- amorphous InGaZnO4 with a low mass density of 5.24 g cm⁻³, In atom (with a share of the trapped electrons; neighbours O at 2.16, 2.17, 2.32 and 2.39 Å; nearest metal Ga at 2.64 Å; 2.59 Å from the defect) at an O vacancy holding one H (charge -1; as H on metal; the missing O was bonded to 2 Ga and 1 Zn; nearest metals Ga at 2.0 Å, Ga at 2.2 Å, In at 2.6 Å, Zn at 2.6 Å and Ga at 3.3 Å): DFT-r2SCAN (remark: such values missed their lab check, which had only other elements; a learned potential made the glass; it may ionize in a larger cell; metals trap two of the electrons, and in HSE06 such forms are almost never as stable as charge +1) ¹¹⁵In quadrupole coupling C_Q (eQV_zz/h) -251 MHz, quadrupole asymmetry parameter η 0.63
- t-HfO2, sodium incorporated on the hafnium sublattice (Na_{Hf}), μi = μi(pure element) for every species: r2SCAN with HSE06 band edges (remark: not checked against measurements) formation energy with the Fermi level at midgap 5.71 eV, preferred defect charge q with the electron chemical potential at mid-gap -3 e
- amorphous SiO2 surface with an OH density of 4.1 nm⁻², reaction [C2H3O2]* + Mo(cht)(CO)3 → [C2H3O2]Mo(cht)(CO)2* + CO (Mo(cht)(CO)3 = tricarbonyl(cycloheptatriene)molybdenum) at a full inhibitor layer of acetic acid (bound by AcOH + OH* → C2H3O2* + H2O; 3.4 per nm²), less one molecule per cell,, surface cell area 1.45 nm², p = 10 Pa: transition-state theory on ωB97M-V//r2SCAN+rVV10 (remark: not checked against measurements; an unconfirmed saddle; one patch of a glass that a learned potential made; the slab has a lower form; with estimated vibrations) kB T² d ln k/dT for the reaction from the adsorbed state at 250 °C 1.59 eV, log10 of the surface reaction rate constant relative to the adsorbed state, k in s⁻¹, T = 250 °C -2.2, log10 of the reverse rate constant in s⁻¹ at 250 °C 7.7, log10 of the reactive uptake coefficient at 250 °C -13.2
- Si(111) covered by 1 ML H (one per top Si atom), etch step (*Si)2SiCl2 → the surface without it + SiCl2(g) (SiCl2 leaving; once the site has reacted with 1 HCl), periodic surface cell, 1.15 nm² in area: transition-state theory on HSE06-D3(BJ)//r2SCAN+rVV10 (remark: r2SCAN+rVV10 missed its lab check on barriers; the products lie above the transition state; the saddle may be that of another motion) lg(k/s⁻¹) for passage over the barrier at 25 °C -32.8, lg(k/s⁻¹) for passage over the barrier at 250 °C -12.1, lg(k/s⁻¹) for passage over the barrier at 600 °C -1.1
- isolated system of one neutral beryllium atom and one neutral boron atom, lowest electronic state found, classical scattering, repulsive part of the potential, B projectile on a stationary Be target, lab-frame energy: scalar-relativistic r2SCAN (remark: not checked against measurements) −(1/N)(dE/dx)_n at E = 220 eV 96.6 eV Å², −(1/N)(dE/dx)_n at E = 660 eV 119 eV Å², −(1/N)(dE/dx)_n at E = 2199 eV 125 eV Å², −(1/N)(dE/dx)_n at E = 6598 eV 97.8 eV Å²
- Si atom adsorbed on the Si-terminated (0001) surface of CaSi2 (space group R-3m), lowest-energy termination, no surface reconstruction: RPBE (remark: not checked against measurements; this ideal face wouldn't be stable in equilibrium) effective energy of formation at 300 °C with respect to the bulk stoichiometric crystal 0.09 eV
- gaseous Ru(allyl), name: (allyl)ruthenium: ωB97M-V//ωB97X-D3(BJ) (remark: not checked against measurements; spin-contaminated; lacks the spin-orbit correction) vertical electron affinity (VEA) 0.27 eV
- amorphous Si3N4 with surface densities of 4.3 NH2 and 4.3 NH per nm², reaction N-H* + Hf(MeCp)2Me(OMe) → N-Hf(MeCp)2Me* + MeOH (Hf(MeCp)2Me(OMe) = methoxo(methyl)bis(methylcyclopentadienyl)hafnium) at a full inhibitor layer of acetylacetone (enol) (bound by Hacac + NH2* → C5H7O2* + NH3; 3.4 per nm²), less one molecule per cell,, 1.16 nm² of surface per supercell: r2SCAN+rVV10 (remark: not checked against measurements; its edge-sharing tetrahedra may be unusually reactive; one patch of a glass that a learned potential made; the slab has a lower form) ΔE, separated reactants → separated products 1.67 eV
- adsorbed CH3CH(CH2)CH3 on the Al/Co-terminated (110) surface of CoAl, slab area 0.91 × 10⁻¹⁴ cm² per cell: rev-vdW-DF2 work function for an areal density of 4.4 adsorbates per nm² 3.54 eV, q_Bader per adsorbate (average, 4.4 nm⁻²) -0.67 e, work function for an areal density of 5.5 adsorbates per nm² 3.66 eV, q_Bader per adsorbate (average, 5.5 nm⁻²) -0.50 e
- zinc blende Al0.67Sc0.33N doped with 16.7% Gd on the cation sites, fully relaxed, single Al24Sc16Gd8N48 SQS: r2SCAN+rVV10 effective coordination number of N 3.6, average bond distance of N to its bonded neighbors 2.001 angstrom
- the gas-phase ion-pair formation e⁻ + MoCl2I → MoClI⁺ + Cl⁻ + e⁻: PBE0-D3(BJ)//ωB97X-D3(BJ) (remark: not checked against measurements) 0 K thermochemical limit for the reaction 8.74 eV
- gaseous SnF3(NH2), name: amidotrifluorotin: ωB97M-V//ωB97X-D3(BJ) energy change of the cation on relaxation from the neutral geometry -1.02 eV, E(anion//anion) − E(anion//neutral) -1.12 eV
- diamond (C), substitutional cobalt impurity (Co_{C}), charge-state-specific ground-state geometry: DD-r2SCAN one third of the trace of the isotropic elastic dipole tensor, Tr(P)/3, in the +1 charge state with the Fermi energy at the valence-band edge (positive if the defect expands the lattice) 21.1 eV
- gas-phase reaction SiMe3(OMe) + NH3 → SiMe2(NH2)(OMe) + CH4: CCSD(T)//PBE0-D3(BJ) (remark: not checked against measurements; the barrier from the reactants' complex may be much higher) ΔH^‡ at 298 K for one step, referenced to isolated reactants 202.5 kJ mol⁻¹
- defect-free O site near the amorphous Al2O3/bixbyite In2O3(001) heterointerface, 5.1 Å into the amorphous Al2O3 from interface 2, total charge +1, reaction: O-H → H on another O, sought towards the channel's middle: HSE06 + transition-state theory with a kT/h prefactor (remark: one path at one site in one model; the reactants have a lower arrangement; not checked against measurements) log10(kf/s⁻¹) with zero-point energy correction at 125 °C 8.5, log10(kf/s⁻¹) with zero-point energy correction at 400 °C 10.5
- CF3C(O)O adsorbed on Cu(111): rev-vdW-DF2 (remark: this method missed its lab check) E_f (vs. H2O(g), CH4(g), HF(g), H2(g)) 3.95 eV
- wurtzite AlN in P6_3mc, aluminum vacancy (V_{Al}), charge -2, spin 1/2, about Cs symmetry, nucleus: Al with 4 N at 1.88 to 1.90 Å, 4.62 Å from the atom with the most spin, mean of 2 alike: PBEsol on HSE06 geometries integrated spin magnetization in the atom's Voronoi volume 0.003 electrons
- gaseous HfCl2(NMe2)2: PBE0-D3(BJ) total dipole moment 3.58 D, highest occupied molecular orbital (HOMO) energy -6.77 eV, theoretical frontier orbital energy gap 6.08 eV, ZPE 434.2 kJ mol⁻¹, standard molar entropy S°_m(298 K) 514 J/(mol K), ω of the strongest IR band (harmonic) 2988 cm^-1
- reaction Al(C2H5)2(Cp)* → Al(C2H5)(Cp)* + C2H5* on Al/Rh-terminated RhAl(110): harmonic transition-state theory on optB88-vdW//rev-vdW-DF2 (remark: the same calculation in rev-vdW-DF2 missed its lab check on barriers) base-10 logarithm of the forward reaction rate constant in s⁻¹ at 200 °C 10.4, base-10 logarithm of the forward reaction rate constant in s⁻¹ at 300 °C 10.8, base-10 logarithm of the forward reaction rate constant in s⁻¹ at 400 °C 11.2, log10 of the reverse rate constant in s⁻¹ at 300 °C, per site at unit coverages 7.9, log10 γ at 300 °C, γ = reaction probability per gas-surface collision 0.0
- reaction Al(acac)I* → Al(acac)* + I* on Al-terminated θ-CuAl2(001), acac: acetylacetonate: rev-vdW-DF2 (remark: this method missed its lab check; the surface itself rearranges) transition-state energy relative to the adsorbed reactant 0.62 eV
- hydroxylated w-ZnO(10-10) with terminal OH, bridging OH and H2O coverages of 3.0, 3.0 and 3.0 nm⁻² respectively, band of the Zn-O stretch of OH2 bonded to Zn (mixed with the skeletal bend at Zn bonded to four O; 4 modes per cell), computational cell 1.3 nm² in area: r2SCAN+rVV10 (remark: such values missed their lab check in r2SCAN+rVV10) ω_harm (intensity-weighted mean) 390 cm^-1, harmonic wavenumber with deuterium substituted for hydrogen 381 cm^-1
- polar orthorhombic (Pca21) HfO2 with Si on 3.12% of the cation sites, stress-free, one quasi-random Hf31SiO64 cell, uniform polarization reversal through the tetragonal structure: r2SCAN+rVV10 mean anion displacement relative to the cations 0.521 angstrom, path-averaged effective charge of an anion -1.93 e
- bare W(110), reaction SiH4 → SiH3* + H* (dissociative adsorption), 1.13 nm² cell: r2SCAN+rVV10 TS bond length of the Si–H bond that is cleaved 1.92 angstrom, lower bound on ν_imag at the transition state 382 cm^-1
- InCl3 on H-precovered Ru(0001) at one monolayer, H in fcc hollows, intact molecule, surface coverage 0.99 nm^-2: vdW-DF2 (remark: not checked against measurements; counts from the monomer, though the vapour can be largely dimers) E_ads (negative for stable adsorption) -0.66 eV
- amorphous In-Ga-O with In:Ga = 3:1, In atom (bonded to 4 O; to 5 O without the defect; 2.61 Å from the defect) at an O vacancy (charge 0; the missing O was bonded to 2 In and 1 Ga; nearest metals Ga at 1.6 Å, In at 2.2 Å, In at 2.6 Å, Ga at 3.0 Å and In at 3.6 Å): HSE06 on r2SCAN geometries (remark: such values missed their lab check, which had only other elements; a learned potential made the glass) ¹¹⁵In quadrupole coupling C_Q (eQV_zz/h) -341 MHz
- gaseous GeMe(CF3), name: methyl(trifluoromethyl)germanium: r2SCAN-D4//ωB97X-D3(BJ) (remark: not checked against measurements) IE_v 9.16 eV, adiabatic ionisation potential (AIP) 8.66 eV, vertical electron affinity (VEA) 1.38 eV, electron affinity E(optimized neutral) − E(optimized anion) 1.54 eV, vertical electron detachment energy of the anion 1.62 eV
- bare Mo(110) surface, ordered monolayer of the phosphonic acid C4H11O3P (R-PO(OH)2 → RPO3* + H2, R = butyl), Γ = 4.09 molecules nm⁻², 2/cell: rev-vdW-DF2 (remark: not checked against measurements) monolayer formation energy per molecule from the uncoated substrate and the vapor (negative values favorable) -3.51 eV, reaction energy per unit area relative to the uncoated surface and gas-phase molecules (negative = favorable) -14.4 eV/nm², bare-substrate work function 4.84 eV
- the reaction Nb(CH3)2* → Nb(CH2)(CH3)* + H* on Si-terminated NbSi2(10-12): harmonic transition-state theory on optB88-vdW//rev-vdW-DF2 (remark: the same calculation in rev-vdW-DF2 missed its lab check on barriers; a bond is so stretched that an adsorbate may be little more than its pieces) base-10 logarithm of the forward reaction rate constant in s⁻¹ at 200 °C 4.6, base-10 logarithm of the forward reaction rate constant in s⁻¹ at 300 °C 6.0, base-10 logarithm of the forward reaction rate constant in s⁻¹ at 400 °C 7.0
- one Ta atom on free-standing pristine monolayer 1H-MoSe2, at the transition state for passing through: r2SCAN+rVV10 (remark: the top is a crossing of two electronic states; the highest hop lies on one face, not in the crossing) absolute out-of-plane displacement from the sheet mid-plane 2.82 angstrom, Bader effective charge of Ta, positive for electron loss 1.07 e, Hirshfeld moment on Ta 2.15 μB, net spin moment 5 μB, distance of closest approach between Ta and Se atoms 2.40 angstrom, distance of closest approach between Ta and Mo atoms 2.85 angstrom
- 6-cation-layer rutile (P42/mnm) SnO2(101) slab in vacuum, NH-for-O exchange at a coverage of 1 per 27 Å² on each surface: one-shot HSE06 on r2SCAN+rVV10 orbitals and geometries (remark: this method missed its lab check; sensitive to the arrangement of H; the k-mesh can miss a band edge) depth of the bulk valence band maximum below the average of the two surface vacuum levels 7.68 eV
- face-centred cubic Rh(111) / S / face-centred cubic Rh(111) stack with S at 7.1 × 10¹⁴ cm⁻², listed bottom first, close-packed rows parallel across the junction, the two leads twinned: r2SCAN + Landauer transport (remark: this method missed its lab check on sharp joins of pure metals; an idealized interface; it has moments that may be an artifact) RA 0.653 fΩ m², R̄ 58.6 %, Landauer conductance per unit area 0.8985 ×10¹⁵ S/m²
- single K atom adsorbed on a suspended 2H-MoTe2 monolayer: r2SCAN+rVV10 (remark: depends on the cell's size; a carrier spreads over the cell; not checked against measurements) binding energy of the free neutral atom to the sheet (positive if bound) 1.63 eV